Calculated properties

* ordered Mg0.5Zn0.5Se (space group P-4m2), Sc atom occupying a Zn lattice site (ScZn), atomically ordered alloy, growth limit most favourable to defect formation, scandium and zinc chemical potentials of -2.46 and 0 eV, respectively, measured from the elements: r2SCAN+rVV10 with HSE06 band edges (remark: not checked against measurements) E_f(q = +1, EF = E_VBM) -0.98 eV, E_f(q = -1, EF = E_VBM) 4.79 eV, energy of defect formation with the Fermi level at the gap centre 0.50 eV
* In-Ga-O in the amorphous phase (In:Ga at. ratio 1:2), In atom (bonded to 6 O; 3.90 Å from the defect) at an O vacancy (charge +2; the missing O was bonded to 2 Ga; nearest metals Ga at 1.9 Å, Ga at 2.7 Å, Ga at 2.8 Å, In at 2.8 Å and Ga at 3.1 Å): LAK on r2SCAN geometries (remark: such values missed their lab check, which had only other elements; a learned potential made the glass) indium-115 quadrupolar coupling C_Q 155 MHz
* 3-atom titanium cluster on oxygen-covered Mo(110) (1/2 monolayer, three-fold hollows, 2×1), putative ground state, reactive adsorption included: RPBE (remark: the same calculation in r2SCAN+rVV10 missed its lab check; it reacts with the surface, and a lower structure may well be missing) per-atom dissociation energy of the supported cluster into isolated adatoms 0.93 eV, formation energy per atom with respect to bulk metal -1.13 eV, per-atom atomization energy of the supported cluster, to free atoms and the bare surface 5.94 eV
* Ga-Zn-O in the amorphous phase (Ga:Zn at. ratio 1:2), Zn atom (with a share of the trapped electrons; neighbours O at 1.86 and 2.18 Å; nearest metal Ga at 2.42 Å; 2.61 Å from the defect) at interstitial H (charge -1; as a hydroxyl; nearest metals Ga at 2.5 Å, Zn at 2.6 Å, Zn at 2.7 Å, Zn at 2.8 Å and Ga at 2.8 Å): r2SCAN ΔSCF (remark: not checked against measurements; a learned potential made the glass; metals trap two of the electrons, and in HSE06 such forms are almost never as stable as charge +1; without the cell's charged background, about 0.2 eV higher per unit of positive charge) ΔBE(Zn 2p) relative to the Zn mean in the defect-free film 0.54 eV
* atomic hydrogen adsorbed on rhodium (211) with CO preadsorbed at 9.4 per nm², periodic surface cell of 1.07 square nanometres: rev-vdW-DF2 sum of net atomic Bader charges over the adsorbate -0.10 e, change in work function due to adsorption 0.08 eV, wavenumber of the stiffest harmonic adsorbate mode 1163 cm⁻¹
* In-Zn-O in the amorphous phase (In:Zn at. ratio 1:1), O atom (bonded to 1 In and 3 Zn; 3.05 Å from the defect) at interstitial H (charge -1; as H on metal; nearest metals Zn at 1.6 Å, In at 1.9 Å, Zn at 2.2 Å, In at 3.2 Å and In at 3.2 Å): DFT (r2SCAN) (remark: not checked against measurements; a learned potential made the glass; usually not the lowest form at this charge; without the cell's charged background, about 0.2 eV higher per unit of positive charge; with the core hole its sign may differ) initial-state O 1s core-level binding energy shift relative to the O average in the defect-free film 0.21 eV, initial-state O 1s core-level binding energy shift relative to the same atom in the defect-free structure -0.08 eV
* Mo1 P1 (space group P-6m2), Nb atom occupying a Mo lattice site (NbMo): DFT (r2SCAN) (remark: not checked against measurements) heat of solution of niobium (references: bulk Nb and bulk Mo) -0.62 eV
* amorphous SiO2 with 4.1 OH per nm², band of the Si-O stretch of O bonded to Hf and Si (the higher in wavenumber of 2 such; one mode per cell) at the reacting site before the step O-H* + (O)2Hf(C5H5)(NMe2)* → (O)3Hf(C5H5)* + HNMe2 (earlier: HfCp(NMe2)3 binds at O-H and loses NMe2 as HNMe2, then the grafted group loses NMe2 as HNMe2 to another O-H), 1.5 nm² cell: rev-vdW-DF2 (remark: not checked against measurements; one small patch, and a learned potential made the glass) per-cell infrared absorption intensity for light polarized normal to the surface 350 km/mol
* Ga1 Sb1 (space group F-43m), Ga-site Si in the core of the 90° Ga-core Shockley partial, Burgers vector 1/6⟨112⟩, line along ⟨110⟩, glide plane (111), core structure: glide set, with the double-period reconstruction, one defect per 17.3 Å of line: DFT (r2SCAN) (remark: this method missed its lab check in Si; includes the potential of a charged line, which depends on the cell) segregation energy to the dislocation for charge state +1, sign chosen so that positive means attraction 0.55 eV
* diffusion of the O self-interstitial along the (100) twin boundary in monoclinic HfO2, q = -2 e: DFT (r2SCAN) (remark: this method missed its lab check; no finite-size charge correction) migration barrier along [010] 0.63 eV, migration barrier along [001] 0.21 eV, excess migration barrier over bulk for the easiest direction -0.02 eV
* clean RuO2(110) surface, ordered monolayer of the amine C6H7N (R-NH2 → RNH2*, R = phenyl), 3.4 molecules per square nanometre, with 2 in the computational cell: BEEF-vdW on rev-vdW-DF2 geometries (remark: this kind of calculation missed its lab check; r2SCAN+rVV10's magnetism here may be an artefact; such changes were mostly too negative; without spin, though the layer may be magnetic) work-function modification Δϕ due to the coating -1.72 eV
* an O vacancy near the interface of amorphous Hf0.5Zr0.5O2 on amorphous SiO2, 1.9 Å into the amorphous SiO2 from interface 1, total charge 0, reaction: Si-Si + H2 → Si-H + H-Si: HSE06 + transition-state theory with a kT/h prefactor (remark: one path at one site in one model; may include a change elsewhere in the stack; not checked against measurements) log10(kf/s⁻¹) with zero-point energy correction at 125 °C -22.3, log10(kf/s⁻¹) with zero-point energy correction at 400 °C -7.7, log10(k_reverse [s⁻¹]) at 125 °C, incl. ZPE -13.2, log10(k_reverse [s⁻¹]) at 400 °C, incl. ZPE -2.3
* alpha-Al2O3, Rh atom occupying an Al lattice site (RhAl), charge +1, spin 1/2, about C1 symmetry, nucleus: Al with 6 O at 1.82 to 2.05 Å, 2.7 Å from the atom with the most spin: PBEsol on HSE06 geometries (remark: the isotropic part lacks core polarization) isotropic ²⁷Al HFCC 9.45 MHz, ²⁷Al anisotropic hyperfine constant b (A∥ = a + 2b) 1.48 MHz
* layered hexagonal (held flat) GaN with Mg on 6.25% of the cation sites and W on 2.08% of the cation sites, stress-free, one quasi-random Ga44Mg3WN48 cell: DFT (LDA) (remark: not checked against measurements) energy relative to the wurtzite-type (B4) structure 406.1 meV per formula unit
* Al replacing Mo at the coincidence heterointerface of the tetragonal polymorph of MoSi2, (110) face, and the N-terminated (111) face of TiN, area per solute 0.71 nm², supercell with 4:9 surface cells, rotation angle 0.1°, in-plane strains in TiN of 0.9% and 0.6%: DFT (r2SCAN) (remark: not checked against measurements; an idealized interface, with no sites tried inside the TiN; a lower, rearranged form isn't counted; the fracture surfaces are metastable) surface segregation energy of a substitutional solute from bulk MoSi2 onto the MoSi2 fracture surface (< 0 when bound) -5.31 eV
* H3PO4 attack on the Si-O bond of the Si(OH)3-OAl(OH)3⁻ cluster, a model of Al silicate, in water, associative pathway, 3 additional explicit waters, etchant concentration 1 mol/L: ωB97M-V/SMD//B3LYP-D4 (remark: this method missed its lab check; includes the metal's uptake of water; the metal may hold too few waters; forms with a further bridge, which can be much lower, were left out) ΔG‡(TS1) vs. separated reactants (Si–O formation, 25 °C) 42.4 kJ mol⁻¹, ΔG(INT1, adduct) at 25 °C relative to separated reactants 31.3 kJ mol⁻¹
* As1 Ga1 (space group F-43m), Ga-site B at a perfect (undissociated) screw dislocation, Burgers vector 1/2⟨110⟩, line along ⟨110⟩, core structure: glide set, reconstructed with a double period, one defect per 16.0 Å of line: dielectric-dependent r2SCAN hybrid on r2SCAN geometries (remark: the same calculation in r2SCAN missed its lab check in Si) segregation energy to the dislocation for charge state 0, sign chosen so that positive means attraction 0.14 eV
* Pd2 Si1 (space group P-62m), In atom occupying a Si lattice site (InSi), lowest of the nonequivalent sites, elemental-reference or zero-vacancy-energy bounds for the rich limits, equilibrium with other compounds disregarded: DFT (r2SCAN) (remark: not checked against measurements) solution energy of In under Pd-rich conditions, relative to bulk In -1.65 eV, solution energy of In under Si-rich conditions, relative to bulk In 0.43 eV
* gaseous phosphorus trifluoride (PF3), P atom (bonded to 3 F), gas phase, single molecule: CCSD(T) with a fixed core hole on r2SCAN+rVV10 geometries ΔBE(P 2p3/2) vs. gas-phase PH3 (reference P bonded to 3 H) 4.72 eV
* CH3OH* → CH3O* + H* on Ir(211) precovered with 1.8 CH2CHCH2/nm², periodic surface cell of 1.09 square nanometres: RPBE//rev-vdW-DF2 (remark: not checked against measurements) reaction energy with each species adsorbed separately -0.72 eV
* substrate-free film of 10 cation planes cut parallel to (110) from a halite-type GaN crystal (Fm-3m), 5 adsorbed H2O per face in a 2×2 cell (50 Å²): r2SCAN+rVV10 (remark: not checked against measurements) mean bond length of surface oxygen with 2 cation neighbours 1.82 Å, mean Bader charge of 2-coordinate oxygen at the surface -1.29 e, mean bond length of surface oxygen with 3 cation neighbours 1.95 Å, mean Bader charge of 3-coordinate oxygen at the surface -1.31 e, mean bond length of surface oxygen with 4 cation neighbours 2.03 Å, mean Bader charge of 4-coordinate oxygen at the surface -1.33 e
* In-Zn-O in the amorphous phase (In:Zn at. ratio 2:1), O atom (bonded to 2 In and 2 Zn; 3.13 Å from the defect) at an O vacancy holding one H (charge +1; as H on metal; the missing O was bonded to 3 In and 1 Zn; nearest metals In at 2.1 Å, Zn at 2.4 Å, In at 2.6 Å, In at 2.7 Å and In at 3.0 Å): DFT (r2SCAN) (remark: such values missed their lab check; a learned potential made the glass; includes a lasting rearrangement of the glass) ¹⁷O quadrupole coupling C_Q (eQV_zz/h) 2.90 MHz, EFG tensor asymmetry 0.64
* Sc,V:HfO2, orthorhombic Pbcn, 6.25% Sc + 6.25% V on cation sites, 0 GPa, Hf28Sc2V2O64 quasirandom supercell, single configuration: DFT (r2SCAN) (remark: not checked against measurements) E − E_Pca2_1 -12.2 meV per formula unit
* hydrogen-terminated 4H-SiC(0001) with one Si-H bond per top-layer Si atom, etch step (*C)2Si(OH)2 + H2O(g) → (*C)Si(OH)3 + *CH (H2O breaking the Si-C back bond; once the site has reacted with 1 H2O), lateral cell size: 0.98 nm²: HSE06-D3(BJ)//r2SCAN+rVV10 (remark: on the hexagonally stacked one of this polytype's two terraces) computed Eg of the thin slab before reaction, surface states included 3.38 eV, E_HOMO − E_vac of the slab before reaction -6.29 eV, pre-reaction lowest unoccupied energy level of the slab with respect to vacuum -2.91 eV, computed E_gap (thin slab, incl. surface states, TS) 2.74 eV, computed gap between the highest occupied and lowest unoccupied levels of the thin slab with adsorbed products, including surface states 3.42 eV